- Y2PdGa [P4/mmm, tetragonal], (110) slab, 12.4 Å thick film: r²SCAN+SOC (remark: doubtful) average DOS within approximately ±0.2 eV of the Fermi level 0.635 states/eV per atom
- SrCu2Sn [P63/mmc, hexagonal]: rev-vdW-DF2 average DOS within approximately ±0.2 eV of the Fermi level 0.387 states/eV per atom, Hill shear modulus 22.17 GPa, Young's modulus (Voigt–Reuss–Hill average) 57.93 GPa, elastic stiffness constant C11 106.1 GPa, elastic stiffness constant C12 60.42 GPa, elastic stiffness constant C13 18.51 GPa
- ZrTi4Co [P4/mmm, tetragonal], (110) slab, 4.2 Å thick film: PBEsol average DOS within approximately ±0.2 eV of the Fermi level 1.345 states/eV per atom
- Nb3Ru [Immm, orthorhombic]: HSE06 average DOS within approximately ±0.2 eV of the Fermi level 0.472 states/eV per atom, average electron speed at the Fermi level 6.415 10⁵ m/s